Computed values

As2PdRb5 (space group P6_3/mmc) was studied in r2SCAN+rVV10, where its electronic density of states at the Fermi level N(E_F) equals 0.28 per eV per atom.

Al3Cu (space group P4_2/n) was studied in DFT (r2SCAN), where its electronic density of states at the Fermi level N(E_F) equals 0.31 per eV per atom.

Within DFT (r2SCAN), Ag2Ba6IrPd (space group R3) is found to have an electronic density of states at the Fermi level N(E_F) of 0.74 per eV per atom.

Within DFT (r2SCAN), GeMn2Pt (space group P4/mmm) is found to have an electronic density of states at the Fermi level N(E_F) of 0.42 per eV per atom.

Within r2SCAN+rVV10, P2SbSr4 (space group I-42d) is found to have an electronic density of states at the Fermi level N(E_F) of 0.85 per eV per atom.

Within DFT (r2SCAN), Hf4PdGa (space group I422) is found to have an electronic density of states at the Fermi level N(E_F) of 0.84 per eV per atom.

Within DFT (r2SCAN), As2Cr2HNa2 (space group I4/mmm) is found to have an electronic density of states at the Fermi level N(E_F) of 0.11 per eV per atom.

Zr6AgTe2 (space group P-62m) was studied in DFT (r2SCAN), where its electronic density of states at the Fermi level N(E_F) equals 0.52 per eV per atom.